Calculated properties

With harmonic transition-state theory on RPBE//rev-vdW-DF2, we obtain for the reaction cyclo[CH(SiI)CHCHCHCH]* → (Cp)* + SiI* on Si-terminated tetragonal MoSi2(112) (remark: the surface itself rearranges; a lower minimum than the products' lies just after the saddle) a log₁₀(k_−1/s⁻¹), reverse step, per site with θ = 1 for each reacting adsorbate, T = 300 °C of 7.5. Calculations on the (110) Pt surface (space group No. 225) (15.3 Å slab cut with a step profile, in-plane cell lengths 2.79 and 7.88 Å, Pt lying 1.12 Å inward of the outermost atom) with r²SCAN (remark: a lower, probably false magnetic state was set aside) yield a Bader charge of 0.00 e and a closest Pt–Pt separation of 2.68 angstrom. Calculations on the gas-phase release of a singly charged hydrogen cation from P(O)H₂⁺ to form P(O)H with ωB97M-V//ωB97X-D3(BJ) (remark: not checked against measurements) yield a dissociation energy at 0 K of 6.55 eV. With B2GP-PLYP-D3(BJ)//ωB97X-D3(BJ), we obtain for the gas-phase dissociative ionization e⁻ + IrCp(py) → IrCp + pyridine⁺ + 2 e⁻ (py: pyridine) (remark: not checked against measurements) a thermochemical threshold at 0 K of 13.03 eV.